First-principles data

With r²SCAN+rVV10, we obtain for the reaction SiH(NMe2)3 → SiH(NMe2)2* + NMe2* (dissociative adsorption) on Si(100) p(2×2) with buckled dimers and no adsorbates (1.18 nm² supercell) (remark: this method missed its lab check on barriers) a barrier height ΔE‡ referenced to the adsorbed reactant state of 0.57 eV and a transition state energy ETS referenced to the non-interacting reactants of -1.61 eV.